Computed values

Task: estimate the MS-PBEl result for ScGe$_2$BiTe$_5$ [R3m, rhombohedral].
Answer: D(E) averaged from about 0.4 eV below to about 0.4 eV above E$_F$ 0.214 states/eV per atom

Task: estimate the r2SCAN result for the neutral point defect Bi$_{Sr}$ (next to 6 Te) in Sr$_4$BiTe$_3$ [Pm-3m, cubic] (32-atom cell).
Answer: D(E) averaged from about 0.4 eV below to about 0.4 eV above E$_F$ 0.473 states/eV per atom

Q: What does HSE06 give for Zr3O [R-3c]?
A: The D(E) averaged from about 0.4 eV below to about 0.4 eV above E$_F$ is 0.321 states/eV per atom.

Q: What does BEEF-vdW give for ZrTiMo$_2$Si$_4$ [Pmm2, orthorhombic]?
A: The D(E) averaged from about 0.4 eV below to about 0.4 eV above E$_F$ is 0.679 states/eV per atom.